DFT results

PBE+D3(BJ) run on 4H-SnS2, two-dimensional structure, 2-layer-thick film finished: mean electron mass = 0.38 electron masses
r²SCAN+D3(BJ) run on In2AlGaSe2Te2 in Pm (remark: doubtful) finished: mean electron mass = 0.12 electron masses
LAK run on Cs2PO3F in Pnma finished: mean electron mass = 0.45 electron masses
LDA run on orthorhombic GeS in Pnma, sheet, 3 layers (remark: doubtful) finished: mean electron mass = 1.67 electron masses
PBE+D3(BJ) run on SnGeSe4, two-dimensional structure (remark: doubtful: the gap is so narrow that the bands may be inverted) finished: mean electron mass = 0.35 electron masses
LDA run on rhombohedral MoS2, two-dimensional structure, 1L finished: mean electron mass = 0.43 electron masses
r²SCAN+D3(BJ) run on AsSbS3 in C2/m finished: mean electron mass = 0.31 electron masses
r2SCAN run on Na6ZnSe3S in P63mc finished: mean electron mass = 0.25 electron masses
PBEsol run on CdZrO3 in R3c finished: mean electron mass = 0.41 electron masses
PBEsol run on In2SeS in Pmn21 finished: mean electron mass = 0.32 electron masses
LDA run on Cs3Rb3Cl3IBr2 in Cmm2 finished: mean electron mass = 0.29 electron masses
PBEsol run on K2BiNbO6 in Fm-3m finished: mean electron mass = 0.26 electron masses